Simulation summary

substitutional B on Ge or Si sites at the Si0.5Ge0.5/Ge(001) interface, 1.55×10¹⁴/cm²
functional: r2SCAN
remark: the alloy is an ordered stand-in
energy relative to the main interface site (in place of Ge, in the interior of Ge): -0.02 eV
energy relative to the main interface site (in place of Ge, in the sixth atomic layer of Ge): -0.01 eV
energy relative to the main interface site (in place of Ge, in the third atomic layer of Ge): 0.00 eV
energy relative to the main interface site (in place of Ge, in the second atomic layer of Ge): 0.02 eV
energy relative to the main interface site (in place of Ge, in the first atomic layer of Ge): 0.00 eV
energy relative to the main interface site (in place of Si, in the second atomic layer of Si0.5Ge0.5): 0.03 eV

Rh (001)/InTaO4 (−111) stack
functional: r²SCAN+rVV10 with HSE06 band edges
electron barrier: 2.24 eV

Au (001)/TiO2-terminated SrTiO3 (001) stack
functional: r²SCAN+rVV10 with HSE06 band edges
electron barrier: 0.69 eV

amorphous Ga0.9Zr0.1O1.55 on 4H-SiC
functional: dielectric-dependent PBE0
remark: a learned potential made the glass
calculated insulator gap: 4.924 eV

TaC (100) on top of tetragonal PbTiO3 (100)
functional: r²SCAN+rVV10 with HSE06 band edges
remark: this method failed a lab check: a barrier's change between two metals on one substrate
electron barrier: 0.28 eV
hole barrier: 2.57 eV

aluminum substituted for gallium or indium at the interface between In0.25Ga0.75As and the GaAs(001) substrate, 1.56×10¹⁴/cm²
functional: HSE06
segregation energy (from the interior of GaAs): -0.03 eV
segregation energy (from the interior of In0.25Ga0.75As): 0.00 eV
partition energy (inside In0.25Ga0.75As less inside GaAs): -0.03 eV
shift of the band offsets (In0.25Ga0.75As less GaAs): 0.00 eV

(0001)-oriented Er3Si5 contact on (111)-oriented silicon, with gallium substituted for silicon at the interface, 1.3×10¹⁴/cm²
functional: HSE06
remark: a nearly equal site gives another shift; an idealized interface; the same calculation in r2SCAN failed its lab check
electron barrier: 0.42 eV
hole barrier: 0.73 eV

MoSi2 (001) grown on NdBO3 (101)
functional: r²SCAN+rVV10
shortest distance across: 1.72 Å
interface dipole: 1.37 eV

monolayer SnSe on CoSi2(111)
functional: r²SCAN+rVV10
remark: the sheet didn't stay whole
unrelaxed work of separation: 1.034 J/m²
spacing: 2.433 Å
work function of the contact: 5.291 eV
change of vacuum level on adding the sheet: -0.850 eV

CaSn3 on top of Ge (001)
functional: r2SCAN
interface energy: 0.17 J/m²

Pt in place of Co at the interface of CoSi2(111) on Si(111), type B, 1.95×10¹⁴ per cm²
functional: HSE06
remark: an idealized interface; the same calculation in r2SCAN failed its lab check
electron barrier: 0.53 eV
hole barrier: 0.63 eV

C2/m CuAl(001) on I4/mmm Sr2ZnN2(001)
functional: r²SCAN+rVV10
shortest distance across: 1.83 Å
interface dipole: 3.08 eV

HfS2 (0001) grown on GeS (100)
functional: r²SCAN+rVV10
work of separation: 0.31 J/m²
shortest distance across: 3.24 Å
interface dipole: 0.41 eV

MoB2 (10-11) grown on PtCoO2 (01-12)
functional: r²SCAN+rVV10
work of separation: 3.07 J/m²
shortest distance across: 1.39 Å
contact potential: 0.15 eV

C2/c Ta2O5(100) on Fdd2 PtF4(100)
functional: r²SCAN+rVV10
work of separation: 1.00 J/m²
shortest distance across: 2.07 Å
interface dipole: -3.15 eV

β-(AlxGa1−x)2O3 (x = 0.125)–β-AlxIn1−xGaO3 (x = 0.75) heterointerface, (010) orientation, at the in-plane lattice constant of β-Al0.25Ga1.75O3
functional: a dielectric-dependent hybrid + spin-orbit coupling
remark: this method failed a lab check: barrier for holes
hole barrier from the first layer into the second: 0.024 eV